1. B₄HfTa(112̄0) slab (P6/mmm, #191), film thickness 4.7 Å: DFT-HSE06 calculated band gap 0.00 eV